Calculated properties

ZnIr2V (P4/mmm, no. 123) was studied in PET-MAD-S 1.6 (machine-learned potential), where its V/N equals 13.7 Å3/atom. CsGeP (P3m1, no. 156) was studied in GGA-PBEsol (remark: without LO-TO splitting), where its top zone-centre optical mode equals 322 cm^-1. CdAuCuSiTe4 (I-4, no. 82) was studied in sX-LDA, where its V/N equals 28.7 Å3/atom. Within TM, In3P2As (P63mc) is found to have a hole effective mass (harmonic mean over directions) of 0.121 m_0. NiLaMgSi2 (I-4m2, no. 119) was studied in WC, where its D(E) averaged from about 0.2 eV below to about 0.2 eV above EF equals 0.303 states/eV per atom. Within PET-MAD-S 1.6 (machine-learned potential), SnGaCa4 (P4/mmm, no. 123) is found to have a lowest zone-centre optic mode frequency (negative when imaginary) of 70.15 cm^-1. Within HISS, Sn2RbCsO3 (R-3m, no. 166) (-1.6% isotropic strain within the (10-10) plane) (remark: without LO-TO splitting) is found to have a top zone-centre optical mode of 738 cm^-1. AlCoIrHf (F-43m, no. 216) was studied in HSE06 hybrid DFT, where its magnetization M equals 0.25 μ_B/atom. Within GGA-PBEsol, AuNiZn4 (P4/mmm, no. 123) is found to have a calculated E_gap of 0.00 eV. AuRbCs3Br3 (Amm2, no. 38) was studied in r2SCAN meta-GGA, where its mean nearest-neighbour (NN) distance of rubidium for a coordination number of 6 equals 3.544 angstrom. Within r2SCANh, NaBC (P6_3/mmc, no. 194) (-1.5% isotropic strain within the (0001) plane) is found to have a calculated minimum vertical band gap of 1.753 eV. KHCl2 (I4/mcm, no. 140) was studied in GGA-PBEsol, where its lowest zone-centre optic mode frequency (negative when imaginary) equals 56.83 cm^-1, its ⟨ε∞⟩ equals 2.613, its direction-averaged n(0) equals 1.616 and its ne − no equals -0.142.